DFT results

r²SCAN+rVV10 on r²SCAN geometries gives the recoil ejection of SiF from the surface of Si(111) with an on-top H monolayer (one per top Si) in which F replaces H at an areal density of 0.9 nm⁻² (kick along the outward normal to the group SiF as a whole, which has 3 Si-Si bonds to the surface and whose Si lies 1.63 Å below the highest atom, 1.15 nm² cell at 0 K) (remark: the same calculation in r2SCAN missed its lab check on differences between elements' cohesive energies) a frozen-atom removal energy (to take neutral SiF far away with every atom frozen) of 6.46 eV.